{"compound": "Ag4Ca3Si3", "space_group": "Cm", "method": "r²SCAN", "magnetic moment [μB/atom]": 0.00}
{"compound": "Nb3Se2", "space_group": "I4/mmm", "method": "r2SCAN+rVV10", "magnetic moment [μB/atom]": 0.00}
{"compound": "MoO6SbSc", "space_group": "P21", "method": "r2SCAN+rVV10", "remark": "the magnetic order is undecided", "magnetic moment [μB/atom]": 0.00}
{"compound": "Sr2RuO5", "space_group": "C2/c", "method": "HSE06", "magnetic moment [μB/atom]": 0.00}